DFT results

## cubic Sc4Ir7As6 [Im-3m]
r2SCAN results
net magnetization: 0.00 μB per atom

## rhombohedral KBe6I13 [R-3], (11-20) facet
r2SCAN+rVV10 results
surface energy γ: 0.20 J/m²

## triclinic NaSr4GdAg6(AsO4)6 [P-1]
r2SCAN results
mean atomic volume: 14.8 Å³ per atom

## tetragonal Sr15B4N14 [P4]
r2SCAN results
net magnetization: 0.00 μB per atom

## cubic SnTe [P2_13]
r2SCAN+rVV10 results
ΔEf: -0.25 eV per atom
lab value: SnTe (Fm-3m): formation enthalpy = -60.7 kJ/mol (298 K)

## orthorhombic Bi2Mo3O12 [Pba2], (110) facet
r2SCAN results
surface energy γ: 0.30 J/m²

## cubic LiVIr2 [Fm-3m], (100) facet
r2SCAN+rVV10 results
surface energy γ: 3.47 J/m²

## tetragonal Fe2OsAlGe2 [I4mm]
r2SCAN results
maximum on-site magnetic moment: 2.60 μB
μ0M: 0.00 T
modulus of the electron spin polarization P(EF): 0.00 %
FM stabilisation energy against the most favourable competing order: -4 meV per magnetic atom

## TaW3B4 [Cm]
r2SCAN results
ΔEf: -0.51 eV per atom

## orthorhombic Al2Te3 [Cmc2_1]
r2SCAN results
B0: 24 GPa

## monoclinic Mg30SiTe32 [Cm], (11-1) facet
r2SCAN+rVV10 results
remark: may be polar
surface energy γ: 0.47 J/m²

## monoclinic Cu2HgSiSe2S2 [C2]
r2SCAN+rVV10 results
mean atomic volume: 20.5 Å³ per atom

## monoclinic K15Sc7Ir8O30 [Cm]
HSE06 results
net magnetization: 0.00 μB per atom

## monoclinic K3CaHP2O8 [C2/m]
HSE06 results
computed Eg: 6.91 eV

## hexagonal MgWN2 [P-6m2]
r2SCAN results
G-modulus: 122 GPa
modulus of elasticity: 318 GPa

## tetragonal BiInO3 [I4/m]
HSE06 results
computed Eg: 3.60 eV